First-principles data

Calculations on interstitial H (charge -1; 2.8 Å into the amorphous SiO2 from the Si/SiO2 interface at the channel's upper face; nearest its centre are H at 0.0 Å, Si at 1.4 Å and O at 2.1 Å) in a stack of film of ZrO2 on SiO2-covered Si(001) with PBEsol on HSE06 geometries (remark: atoms' shifts narrowly missed their lab check; one small model of the interface; atoms move off their sites) yield an initial-state Si 2p binding-energy shift caused by the defect (one atom 3.0 Å from the defect's centre, the lower in value of 2 sorts there) of -1.28 eV, an initial-state Si 2p binding-energy shift caused by the defect (one atom 3.0 Å from the defect's centre, the higher in value of 2 sorts there) of -0.28 eV, an initial-state O 1s binding-energy shift caused by the defect (one atom 3.0 Å from the defect's centre) of -0.35 eV, an initial-state O 1s binding-energy shift caused by the defect (one atom 3.1 Å from the defect's centre) of -0.06 eV, an initial-state O 1s binding-energy shift caused by the defect (one atom 3.2 Å from the defect's centre) of -0.08 eV and an initial-state Si 2p binding-energy shift caused by the defect (one atom 3.3 Å from the defect's centre) of -0.04 eV.
Calculations on interstitial H (charge -1; 1.0 Å into the Si from the interface; nearest its centre are H at 0.0 Å, Si at 1.5 Å and O at 2.4 Å) in a stack of Si4O5N2-on-silicon system with (001) substrate orientation with PBEsol on HSE06 geometries (remark: atoms' shifts narrowly missed their lab check; one small model of the interface; a bond of the stack has broken) yield an initial-state Si 2p binding-energy shift caused by the defect (one atom 3.1 Å from the defect's centre) of -0.57 eV, an initial-state O 1s binding-energy shift caused by the defect (one atom 3.1 Å from the defect's centre) of -0.27 eV, an initial-state N 1s binding-energy shift caused by the defect (one atom 3.2 Å from the defect's centre) of -0.34 eV, an initial-state Si 2p binding-energy shift caused by the defect (one atom 3.3 Å from the defect's centre) of -0.24 eV, an initial-state Si 2p binding-energy shift caused by the defect (one atom 3.4 Å from the defect's centre) of -0.32 eV and an initial-state Si 2p binding-energy shift caused by the defect (one atom 3.6 Å from the defect's centre) of -0.26 eV.
Calculations on interstitial H (charge -1; 3.7 Å into the 4H-SiC from the interface; nearest its centre are H at 0.0 Å, Si at 1.7 Å and Si at 1.8 Å) in a stack of SiO2 (nitrided) on SiC (4H polytype, (11-20) plane) with PBEsol on HSE06 geometries (remark: atoms' shifts narrowly missed their lab check; one small model of the interface) yield an initial-state Si 2p binding-energy shift caused by the defect (one atom 3.5 Å from the defect's centre) of -0.46 eV, an initial-state N 1s binding-energy shift caused by the defect (one atom 3.5 Å from the defect's centre) of -0.44 eV and an initial-state Si 2p binding-energy shift caused by the defect (mean over 4 atoms 3.6 Å from the defect's centre) of -0.46 eV.
With PBEsol on HSE06 geometries, we obtain for a regular Si atom (as a self-trapping site) (charge +2; 0.6 Å into the amorphous SiO2 from the interface; nearest its centre are Si at 0.0 Å, O at 1.6 Å and O at 1.6 Å) in a stack of monoclinic HfO2(001) slab supported on non-crystalline SiO2 (remark: atoms' shifts narrowly missed their lab check; one small model of the interface) an initial-state Si 2p binding-energy shift caused by the defect (one atom 0.0 Å from the defect's centre) of 1.34 eV, an initial-state O 1s binding-energy shift caused by the defect (one atom 1.6 Å from the defect's centre, the 3rd highest in value of 3 sorts there) of 0.75 eV, an initial-state O 1s binding-energy shift caused by the defect (one atom 1.6 Å from the defect's centre, the 2nd highest in value of 3 sorts there) of 0.82 eV, an initial-state O 1s binding-energy shift caused by the defect (one atom 1.6 Å from the defect's centre, the highest in value of 3 sorts there) of 0.91 eV, an initial-state O 1s binding-energy shift caused by the defect (one atom 1.7 Å from the defect's centre) of 3.80 eV and an initial-state O 1s binding-energy shift caused by the defect (one atom 2.7 Å from the defect's centre) of 3.59 eV.
Calculations on a Si dangling bond (backed by three Si) with added OH (charge 0; 0.1 Å into the Si from the interface; nearest its centre are O at 0.4 Å, H at 1.1 Å and Si at 1.3 Å) in a stack of nitrided SiO2/Si(001) with PBEsol on HSE06 geometries (remark: atoms' shifts narrowly missed their lab check; one small model of the interface) yield an initial-state Si 2p binding-energy shift caused by the defect (one atom 1.3 Å from the defect's centre) of 0.47 eV, an initial-state O 1s binding-energy shift caused by the defect (one atom 2.8 Å from the defect's centre) of 0.41 eV, an initial-state Si 2p binding-energy shift caused by the defect (one atom 3.1 Å from the defect's centre, the lower in value of 2 sorts there) of -0.13 eV, an initial-state Si 2p binding-energy shift caused by the defect (one atom 3.1 Å from the defect's centre, the higher in value of 2 sorts there) of -0.04 eV, an initial-state O 1s binding-energy shift caused by the defect (one atom 3.1 Å from the defect's centre) of 0.12 eV and an initial-state Si 2p binding-energy shift caused by the defect (one atom 3.2 Å from the defect's centre) of -0.09 eV.
With PBEsol on HSE06 geometries, we obtain for a Ge vacancy (charge -1; spin moment 1 μB; 7.8 Å into the Si0.5Ge0.5 from the interface; nearest its centre are Si at 1.9 Å, Si at 2.0 Å and Ge at 2.0 Å) in a stack of Si0.5Ge0.5 grown pseudomorphically on Si(001) (remark: atoms' shifts narrowly missed their lab check; one small model of the interface) an initial-state Si 2p binding-energy shift caused by the defect (one atom 1.9 Å from the defect's centre) of 0.23 eV, an initial-state Si 2p binding-energy shift caused by the defect (one atom 2.0 Å from the defect's centre) of 0.20 eV, an initial-state Ge 2p binding-energy shift caused by the defect (one atom 2.0 Å from the defect's centre) of -0.51 eV, an initial-state Ge 2p binding-energy shift caused by the defect (one atom 2.1 Å from the defect's centre) of -0.54 eV, an initial-state Si 2p binding-energy shift caused by the defect (one atom 3.5 Å from the defect's centre) of 0.10 eV and an initial-state Ge 2p binding-energy shift caused by the defect (one atom 3.5 Å from the defect's centre) of -0.10 eV.
With PBEsol on HSE06 geometries, we obtain for a Si dangling bond (backed by two Si and one O) (charge +1; 1.0 Å into the Si from the Si/SiO2 interface at the channel's upper face; nearest its centre are Si at 0.0 Å, O at 1.6 Å and Si at 2.3 Å) in a stack of Al2O3/SiO2 on Si(001) (remark: atoms' shifts narrowly missed their lab check; one small model of the interface) an initial-state Si 2p binding-energy shift caused by the defect (one atom 4.0 Å from the defect's centre, the higher in value of 2 sorts there) of 0.43 eV and an initial-state O 1s binding-energy shift caused by the defect (one atom 4.1 Å from the defect's centre) of 0.40 eV.
Calculations on a Si dangling bond (backed by two Si and one Ge, a centre of the Pb family) (charge -1; 0.7 Å into the Si0.75Ge0.25 from the interface; nearest its centre are Si at 0.0 Å, Si at 2.3 Å and Si at 2.3 Å) in a stack of SiO2/Si0.75Ge0.25(001) stack with the Si0.75Ge0.25 coherently strained to silicon with PBEsol on HSE06 geometries (remark: atoms' shifts narrowly missed their lab check; one small model of the interface; the alloy is an ordered stand-in) yield an initial-state Si 2p binding-energy shift caused by the defect (one atom 0.0 Å from the defect's centre) of -1.02 eV, an initial-state Si 2p binding-energy shift caused by the defect (one atom 2.3 Å from the defect's centre, the lower in value of 2 sorts there) of -0.59 eV, an initial-state Si 2p binding-energy shift caused by the defect (one atom 2.3 Å from the defect's centre, the higher in value of 2 sorts there) of -0.50 eV, an initial-state Ge 2p binding-energy shift caused by the defect (one atom 2.4 Å from the defect's centre) of -0.51 eV, an initial-state O 1s binding-energy shift caused by the defect (one atom 3.1 Å from the defect's centre) of -0.54 eV and an initial-state O 1s binding-energy shift caused by the defect (one atom 3.5 Å from the defect's centre, the lower in value of 2 sorts there) of -0.52 eV.
Calculations on interstitial H (charge +1; 2.8 Å into the amorphous SiO2 from the SiO2/HfO2 interface nearest the channel's lower face; nearest its centre are H at 0.0 Å, O at 1.0 Å and O at 1.8 Å) in a stack of HfO2/SiO2 on (001) Si0.75Ge0.25 coherently strained to silicon with PBEsol on HSE06 geometries (remark: atoms' shifts narrowly missed their lab check; one small model of the interface; the alloy is an ordered stand-in) yield an initial-state Si 2p binding-energy shift caused by the defect (one atom 2.8 Å from the defect's centre) of 0.48 eV, an initial-state Hf 4f binding-energy shift caused by the defect (one atom 2.8 Å from the defect's centre) of 0.61 eV, an initial-state O 1s binding-energy shift caused by the defect (one atom 2.9 Å from the defect's centre) of 0.32 eV, an initial-state O 1s binding-energy shift caused by the defect (mean over 2 atoms 3.1 Å from the defect's centre, the lower in value of 2 sorts there) of 0.30 eV, an initial-state O 1s binding-energy shift caused by the defect (one atom 3.1 Å from the defect's centre, the higher in value of 2 sorts there) of 0.37 eV and an initial-state O 1s binding-energy shift caused by the defect (one atom 3.3 Å from the defect's centre, the lower in value of 2 sorts there) of 0.49 eV.
With PBEsol on HSE06 geometries, we obtain for an O vacancy with added F (charge +1; 5.7 Å into the amorphous SiO2 from the interface; nearest its centre are F at 0.2 Å, Si at 1.6 Å and O at 2.5 Å) in a stack of a-SiO2 on a-InGaZnO4 (remark: atoms' shifts narrowly missed their lab check; one small model of the interface) an initial-state Si 2p binding-energy shift caused by the defect (one atom 3.0 Å from the defect's centre) of 0.24 eV, an initial-state O 1s binding-energy shift caused by the defect (one atom 3.1 Å from the defect's centre) of 0.15 eV, an initial-state O 1s binding-energy shift caused by the defect (one atom 3.3 Å from the defect's centre) of 0.13 eV, an initial-state Si 2p binding-energy shift caused by the defect (one atom 3.7 Å from the defect's centre, the lower in value of 2 sorts there) of 0.14 eV, an initial-state Si 2p binding-energy shift caused by the defect (one atom 3.7 Å from the defect's centre, the higher in value of 2 sorts there) of 0.20 eV and an initial-state O 1s binding-energy shift caused by the defect (one atom 3.7 Å from the defect's centre) of 0.07 eV.
With PBEsol on HSE06 geometries, we obtain for interstitial H (charge -1; 1.4 Å into the amorphous SiO2 from the Si/SiO2 interface at the channel's upper face; nearest its centre are H at 0.0 Å, Si at 1.5 Å and O at 2.4 Å) in a stack of film of HfO2 on SiO2-covered Si(001) (remark: atoms' shifts narrowly missed their lab check; one small model of the interface) an initial-state Si 2p binding-energy shift caused by the defect (one atom 3.6 Å from the defect's centre) of -0.21 eV, an initial-state Si 2p binding-energy shift caused by the defect (one atom 3.7 Å from the defect's centre) of -0.20 eV, an initial-state O 1s binding-energy shift caused by the defect (one atom 3.7 Å from the defect's centre) of -0.12 eV, an initial-state O 1s binding-energy shift caused by the defect (one atom 3.8 Å from the defect's centre) of -0.10 eV, an initial-state Si 2p binding-energy shift caused by the defect (one atom 3.8 Å from the defect's centre) of -0.23 eV and an initial-state O 1s binding-energy shift caused by the defect (one atom 3.9 Å from the defect's centre) of 0.01 eV.